an unsupported 5-cation-layer HfO2 (101) slab cleaved from the tetragonal P42/nmc phase (indexed using lattice constants 3.6 × 3.6 × 5.2 Å, uncoated, variable-cell relaxation in plane, as-cut area basis) was studied in PBEsol on r²SCAN+rVV10 geometries (remark: not checked against measurements), where its ΔE_bulk of the parent phase relative to the m-phase (P21/c) equals 134.8 meV per cation.
a substrate-free ZrO2 film 8 cation layers thick, cut parallel to the (111) plane of the cubic Fm-3m crystal (bare slab, symmetry preserved) was studied in r²SCAN on r²SCAN+rVV10 geometries (remark: not checked against measurements), where its ΔE_bulk of the parent phase relative to the m-phase (P21/c) equals 167.6 meV per cation.
Within PBEsol on r²SCAN+rVV10 geometries, an unsupported 4-cation-layer Hf0.5Zr0.5O2 (110) slab cleaved from the tetragonal P42/nmc phase (Miller indices referred to a 3.6 × 3.6 × 5.2 Å cell, alternating Hf and Zr planes, 2 O each replaced by 2 F per surface per 26 Å² cell) (remark: not checked against measurements) is found to have a ΔE_bulk of the parent phase relative to the m-phase (P21/c) of 106.6 meV per cation.